DFT results

the reaction SiClOC(CH3)(CHC(CH3)(O))* → SiOC(CH3)(CHC(CH3)(O))* + Cl* on Si-terminated MnP-type RhSi(011) (axes b < a < c) was studied in r2SCAN+rVV10//rev-vdW-DF2 (remark: not checked against measurements), where its reaction energy for separately adsorbed reactants and products equals 0.52 eV. The reaction WCl5 → WCl3* + Cl* + Cl* (in which further bonds part too) on bare (0001) face of ruthenium (supercell area of 1.01 nm²) was studied in RPBE//r2SCAN+rVV10 (remark: not checked against measurements; other bonds change too), where its ΔE_r for forming the adsorbed products from the non-interacting reactants equals -3.06 eV. the reaction AlHCl2* → AlCl2* + H* on Al/Ir-terminated IrAl(110) was studied in rev-vdW-DF2 (remark: this method puts whole depositions too far uphill; a bond is so stretched that an adsorbate may be little more than its pieces), where its reaction energy for separately adsorbed reactants and products equals 0.02 eV. The reaction Ru(PhEt)(Et-chd) → Ru(PhEt)* + Et-chd (Ru(PhEt)(Et-chd) = (1-ethyl-1,4-cyclohexadiene)(ethylbenzene)ruthenium) on hydroxylated monoclinic ZrO2(-111), with 4.5 bridging OH per nm² (1.33 nm² cell) was studied in rev-vdW-DF2//r2SCAN+rVV10 (remark: not checked against measurements; a structure isn't fully relaxed), where its ΔE_r for forming the adsorbed products from the non-interacting reactants equals -0.02 eV, its overall reaction energy, separated reactants to separated products equals 0.48 eV, its ΔE_r for non-interacting reactants going to non-interacting products, with the surface annealed equals 0.35 eV and its energy cost of desorbing the volatile by-product equals 0.50 eV. The reaction NH2* + Hacac → acac* + NH3 (Hacac = acetylacetone (enol)) on amorphous Si₃N₄ surface with 4.3 NH₂ nm⁻² and 4.3 NH nm⁻² (supercell area of 1.16 nm²) was studied in ωB97M-V//r2SCAN+rVV10 (remark: not checked against measurements; its edge-sharing tetrahedra may be unusually reactive; one patch of a glass that a learned potential made; the slab has a lower form), where its overall reaction energy, separated reactants to separated products equals -0.58 eV. Within r2SCAN+rVV10//rev-vdW-DF2, the elementary step AlH(CH₃)Cl* + * → AlHCl* + CH₃* on Al-terminated Al₃Ti(110) (remark: this method puts whole depositions too far uphill) is found to have a reaction energy for separately adsorbed reactants and products of 0.50 eV. Within r2SCAN+rVV10//rev-vdW-DF2, the reaction BC* → B* + C* on Al-terminated γ-TiAl(110) (remark: not checked against measurements; the slab's lower magnetic state isn't used) is found to have a reaction energy for separately adsorbed reactants and products of 0.43 eV. the surface dissociation step Al(C₂H₅)₃Cl* + * → Al(C₂H₅)₃* + Cl* on Al/Sc-terminated Al₃Sc(111) was studied in r2SCAN+rVV10//rev-vdW-DF2 (remark: this method puts whole depositions too far uphill), where its reaction energy for separately adsorbed reactants and products equals -0.50 eV. the elementary step SiH₃CH₃* + * → CH₃* + SiH₃* on Si-terminated NiSi₂(111) was studied in RPBE//rev-vdW-DF2 (remark: not checked against measurements), where its reaction energy for separately adsorbed reactants and products equals -0.67 eV. The reaction PH3(g) → PH2* + H* (dissociative adsorption) at the two atoms of one dimer (bare Ge and bare Ge) on clean Si0.75Ge0.25(001)-2×1, strained to the lattice of Si (−1.0%) (2.36 nm² cell) was studied in HSE06-D3(BJ)//r2SCAN+rVV10 (remark: not checked against measurements; one random arrangement of the alloy), where its overall reaction energy, from the separated reactants to the product equals -1.67 eV. Within r2SCAN+rVV10//rev-vdW-DF2, the reaction Si(CH3)(N(C(CH3)(NCH(CH3)2))(CH(CH3)2))* → iPr-amd* + SiCH3* on Cu(111) (iPr-amd: N,N'-diisopropylacetamidinate) (remark: not checked against measurements) is found to have a reaction energy for separately adsorbed reactants and products of 0.10 eV. the elementary step *SiH₂Br → *SiHBr + *H on the Si/Ti-terminated (131) facet of TiSi₂ (C54 structure, a < b < c) was studied in rev-vdW-DF2 (remark: not checked against measurements), where its reaction energy for separately adsorbed reactants and products equals -0.22 eV.